Simulation summary

Task: estimate the AM05 result for the (110) surface of pyrite-type ruthenium oxide (slab thickness = 6.8 Å) (remark: doubtful: it includes the strain energy of another functional's geometry).
Answer: surface energy γ 1.90 J/m2

Q: What does PBEsol give for Fe6Ge2Si3Sn in P3m1, #156?
A: The density of states within about 0.4 eV of the Fermi energy is 0.870 states/eV per atom, the spin polarisation near the Fermi level is -60.69 %, the largest on-site spin moment is 1.149 μB and the formation energy referenced to the P-6m2 phases of Fe2GeSi and Fe2SnSi is 3.948 meV/atom.

Task: estimate the LDA result for a lead dopant on an aluminum site in AlGaO3 in R-3, #148 (substitution level 1/8) (remark: doubtful: it includes the strain energy of another functional's geometry).
Answer: energy of substitution 8.31 eV

Q: What does r2SCAN give for Si substituting for Ge in MgY2Ge2 in P4/mbm (12.5% Si)?
A: The density of states within about 0.4 eV of the Fermi energy is 0.273 states/eV per atom.

Q: What does r2SCAN give for a neutral indium vacancy defect in ordered In0.5Al0.5Sb in P-4m2, #115 (32-site supercell) (remark: doubtful: the moment doesn't fit the electron count, so bands are partly filled on this k-mesh)?
A: The total magnetization of the cell is 0.776 μB and the largest on-site spin moment is 0.064 μB.

Q: What does PBEsol give for Ge substituting for Ga (site 1 of 3) in InGa3O6 in R3 (1 in 12)?
A: The energy of substitution is 1.87 eV.

Task: estimate the LDA result for the neutral copper interstitial in Al2AsGaP2 in P3m1, #156 (24-atom cell, μ_i = μ_i(pure element)) (remark: doubtful: it includes the strain energy of another functional's geometry).
Answer: energy of formation 1.57 eV

Task: estimate the PBEsol result for a silicon dopant on a gallium site in strontium lanthanum gallate in I4mm, #107 (substitution level 1/5) (remark: doubtful).
Answer: total magnetization of the cell 0.108 μB and largest on-site spin moment 0.008 μB